DFT results

C5H5Cl3Hf [P21/m], at 1.5 GPa by HSE06+D3 => calculated VBM–CBM gap 4.9 eV
Al$_{3}$InBAs$_{5}$ [R3m, #160], +0.75% shear deformation between [11-20] and [1-100] by HSE06 => calculated VBM–CBM gap 0.2 eV
ordered MgSi$_{0.5}$Ge$_{0.5}$O$_{3}$ [P1, #1], uniaxial [001] strain of -0.75% by HSE06@PBE => calculated VBM–CBM gap 2.5 eV
Cu$_{6}$Si$_{2}$O$_{7}$ [C2/m, #12] by HSE06 => calculated VBM–CBM gap 1.6 eV
C36H32O4 [P-1], at 3 GPa by TASK => calculated VBM–CBM gap 3.9 eV
C$_{3}$H$_{5}$AuClN [P2$_{1}$/m, #11] by DD-RSH-CAM => calculated VBM–CBM gap 6.7 eV
CrNb2CN2 [I4/mmm] by HISS => calculated VBM–CBM gap 0.0 eV
B$_{2}$AsP [P-4m2, #115] by HSE06 => calculated VBM–CBM gap 1.6 eV